Simulation summary

Experimentally, Mo2N (phase not stated) has a formation enthalpy of -19.5 kcal/mol, or -0.282 eV/atom (298.15 K, combustion calorimetry).
Task: estimate the MACE-MPA-0 (machine-learned potential) result for Mo2N (P-31m).
Answer: formation energy -0.29 eV/atom

Q: What does SOGGA give for AuNi6Ir (P4/mmm) (remark: doubtful: it includes the strain energy of another functional's geometry)?
A: The formation energy is 0.04 eV/atom.

Task: estimate the DFT (PBEsol) result for CdPt2W (P4/mmm).
Answer: formation energy -0.32 eV/atom

Task: estimate the r2SCAN+D3(BJ) result for PdMnO4 (C2/m).
Answer: formation energy -1.20 eV/atom

Task: estimate the r2SCAN meta-GGA result for PtFe2CoNi (P4mm) (remark: doubtful: it includes the strain energy of another functional's geometry).
Answer: formation energy -0.14 eV/atom

Task: estimate the LAK result for AgSbTe (Pnma) (remark: doubtful: it includes the strain energy of another functional's geometry).
Answer: formation energy -0.10 eV/atom

Task: estimate the r2SCAN+rVV10 result for Sn3WS4Se4 (Pm).
Answer: formation energy -0.46 eV/atom

Q: What does DFT (PBEsol) give for Ca10SeSTe8 (C222)?
A: The formation energy is -1.46 eV/atom.

Q: What does PET-OMat-S (machine-learned potential) give for RuNaS2 (P-3m1)?
A: The formation energy is -0.59 eV/atom.

Task: estimate the rVV10 result for AlIr2Ti (Fm-3m).
Answer: formation energy -0.86 eV/atom

Task: estimate the HSE06 hybrid DFT result for RhThP (F-43m).
Answer: formation energy -1.28 eV/atom

Task: estimate the MACE-MPA-0 (machine-learned potential) result for Li7Rh (Fm-3m).
Answer: formation energy -0.03 eV/atom

Q: What does r2SCAN meta-GGA give for Li4Zn3 (R-3m) (started as R-3m)?
A: The formation energy is -0.15 eV/atom.

Q: What does BLYP give for RuCo7 (Pmmm) (remark: doubtful: it includes the strain energy of another functional's geometry)?
A: The formation energy is 0.10 eV/atom.

Task: estimate the r2SCAN meta-GGA result for OsBaGeO6 (P-31m).
Answer: formation energy -1.71 eV/atom

Q: What does r2SCAN meta-GGA give for Zn4HgCdS6 (P3m1)?
A: The formation energy is -0.78 eV/atom.